First-principles data

Mg2Zn2SnWO8 (space group C2/m, monoclinic); DFT-r2SCAN; lowest optical phonon at the zone centre (negative if imaginary) 103.5 cm⁻¹
Ba2AuO2F (space group R-3m, rhombohedral); DFT-r2SCAN (remark: doubtful); hole mass (harmonic mean over directions) 4.090 m_e
PdPt7Ge2 (space group Cm); DFT-PBEsol; energy of formation -0.2 eV per atom
CaClI (space group C2/m, monoclinic), -1.5% uniaxial strain along [001]; PBEsol+D3; volume 32 Å³ per atom
Pd2SSe (space group P-4m2, tetragonal); rSCAN; density of states within about 0.2 eV of the Fermi level 0.270 states/eV per atom; mean Fermi velocity 1.981 10⁵ m/s
CaAl2SnO6 (space group R3, rhombohedral); DFT-PBEsol; static permittivity 13
SrMgPdSi2 (space group I-4m2, tetragonal); DFT-PBEsol; lowest optical phonon at the zone centre (negative if imaginary) 112.8 cm⁻¹; resistivity from phonons at 300 K (in the basal plane) 14.65 μΩ cm; resistivity from phonons at 300 K (along c) 15.14 μΩ cm; electron-phonon coupling constant λ 0.261; electrons' mean free path at 300 K 12.86 nm
PtCu (space group P4/nmm, tetragonal); DFT-r2SCAN; energy of formation -0.1 eV per atom
HfSn2GeO8 (space group Pmmm, orthorhombic); DFT-r2SCAN; lattice constant a 3.127 Å; lattice constant b 6.651 Å; lattice constant c 6.686 Å; density 7.363 g/cm³; mean distance to the nearest neighbour 1.998 Å
Cu2Bi2O2SSe (space group P4mm, tetragonal), +2.4% uniaxial strain along [001]; rVV10; energy relative to the unstrained cell 1.912 meV/atom; uniaxial stress, positive in tension 1.472 GPa
RbBrF2 (space group R-3m, rhombohedral), -1.5% biaxial strain in the (0001) plane; HISS; calculated band gap 5.4 eV
In2NP (space group R3m, rhombohedral); DFT (LDA); density of states within about 0.2 eV of the Fermi level 0.088 states/eV per atom
Be5Zn (space group F-43m); MACE-MPA-0 (machine-learned potential); shear modulus (Hill average) 115.1 GPa; Young's modulus (Hill average) 261.3 GPa; elastic constant C11 270.0 GPa; elastic constant C12 43.80 GPa; elastic constant C44 116.5 GPa; Poisson's ratio (Hill average) 0.135
Rb2ZnH4 (space group I4/mmm, tetragonal); DFT-r2SCAN; energy of formation -0.2 eV per atom
Lu5In (space group P4/mmm), on the lattice of Y5In; DFT-r2SCAN; density of states within about 0.2 eV of the Fermi level 1.383 states/eV per atom
SnSi5 (space group P3m1), +3% biaxial strain in the (0001) plane; WC (remark: doubtful: the gap is so narrow that the bands may be crossed or inverted); calculated band gap 0.1 eV